Simulation summary

rhombohedral CoNi3 (10-10) (R-3m), 4.9 Å thick film by DFT-PBEsol → surface formation energy 2.76 J m⁻²
orthorhombic LaCu2As2 (Fmmm) by MACE-MPA-0 (machine-learned potential) → V/N 18.9 Å³ per atom
monoclinic HfTiS2Se2 (Pm), two-dimensional (2D) nanosheet, number of layers: 1 by rVV10 → calculated direct band gap 0.170 eV
tetragonal Au6Cu (I4/mmm) by DFT-PBEsol (remark: doubtful: the cells may differ in a second way, such as a distortion that only some of them made, so their differences needn't come from the stated change) → V/N 16.2 Å³ per atom
rhombohedral Ni3S2 (0001), 4.7 Å thick film by DFT-PBEsol → E_vac − E_F 5.37 eV
SiGeC2 (Pmn21) by N12 → directionally averaged hole effective mass (harmonic mean) 0.630 m₀, isotropic shear modulus μ (Hill approximation) 141.4 GPa, polycrystalline Young's modulus (Hill) 342.3 GPa, alloy formation enthalpy from the P42/mnm parent compounds SiC and GeC 19.94 meV per atom, Hill-averaged Poisson ratio 0.210, calculated Vickers hardness (empirical relation) 21.35 GPa
tetragonal TmCo2B2C (I4/mmm) by DFT-PBEsol → net magnetization 0.36 μB/atom [experiment: TmCo2B2C (phase not stated): saturation moment per atom 0.75 μB (0.65 K, at 15 T)]
cubic PaO2 (110) (Fm-3m), 9.5 Å thick film by DFT (r2SCAN) → mean nearest-neighbour (NN) spacing 2.280 Å, geometric slab thickness excluding atomic radii 7.609 Å, shortest interatomic contact 2.211 Å
hexagonal Au2Sb (P63/mmc), Sn dopant on a Sb site, site fraction 1/8 by DFT (r2SCAN) → unit-cell edge length a 4.137 Å, unit cell dimension c 8.837 Å, mean dopant–neighbour distance over the 6 closest atoms 2.827 Å, volumetric strain based on volume per atom -0.476 %
cubic Fr2ScInCl6 (Fm-3m), neutral interstitial Sc, 30-atom supercell, referenced to the pure elements by DFT (r2SCAN) → formation enthalpy 2.78 eV
trigonal Li2UN2 (P-3m1), P dopant on a N site, site fraction 1/18 by PBEsol+D4 → average DOS within approximately ±0.4 eV of the Fermi level 0.858 states/eV per atom, degree of spin polarisation around E_F 51.38 %, M_tot per cell 14.79 μB, maximum local spin moment 1.264 μB
trigonal HgZnSeTe (P3m1), neutral interstitial Te, 32-atom supercell, referenced to the pure elements by MACE-MPA-0+D3(BJ) (machine-learned potential) → formation enthalpy 2.37 eV
Co2RuNiCu3 (Fmm2) by PBEsol+DMFT → calculated E_gap 0.00 eV
cubic Ca3Ru4Ge4 (I-43m), Ga dopant on a Ge site, site fraction 1/12 by r2SCAN+SOC → average DOS within approximately ±0.4 eV of the Fermi level 0.507 states/eV per atom
rhombohedral CuHg3Co4S8 (R-3m) by BEEF-vdW (remark: doubtful: it includes the strain energy of another functional's geometry) → alloy formation enthalpy from the R-3m parent compounds HgCoS2 and CuCoS2 32.16 meV per atom
Ga2AlTe3 (C2/m), neutral Xe interstitial, 36-atom cell, from the pure elements by r2SCAN+D4 (remark: doubtful: it includes the strain energy of another functional's geometry) → formation enthalpy 3.74 eV
monoclinic Na2HgF4 (010) (C2/m), 5.1 Å thick film by DFT (r2SCAN) → electron affinity 3.79 eV
orthorhombic Zr3MoSi2 (Pmc21) by DFT (LDA) → average DOS within approximately ±0.4 eV of the Fermi level 0.738 states/eV per atom
monoclinic TaNb2Mo2W (C2/m) by DFT-PBEsol → E_f -0.08 eV atom⁻¹
Ti3RuPd4 (P4/mmm), Pt substituting for Pd (next to 8 Pd, 1 Ru and 5 Ti), 1 in 16 by DFT-PBEsol → substitutional energy -0.43 eV
HfSSe (C2/m), sheet, 1 layer by DFT (LDA) → CBM effective mass 0.33 m₀
cubic FeCoPt6 (Fm-3m) by DFT (r2SCAN) → average DOS within approximately ±0.4 eV of the Fermi level 0.741 states/eV per atom, degree of spin polarisation around E_F -17.80 %, isotropic shear modulus μ (Hill approximation) 97.71 GPa, polycrystalline Young's modulus (Hill) 258.8 GPa, elastic constant C11 339.6 GPa, elastic constant C12 198.3 GPa
monoclinic Hf3Rh2CuGaAl2 (Cm), neutral Hf vacancy (site 2 of 2), 27 atoms per supercell by hybrid DFT (HSE06) → average DOS within approximately ±0.4 eV of the Fermi level 0.379 states/eV per atom
rhombohedral Nb2VWC3 (R3m), neutral C vacancy (site 3 of 3), 28 atoms per supercell by hybrid DFT (HSE06) → average DOS within approximately ±0.4 eV of the Fermi level 0.419 states/eV per atom